DFT results

With r2SCAN-L, we obtain for orthorhombic ZrAsS in Immm a density of states within about 0.2 eV of the Fermi level of 0.192 states/eV per atom.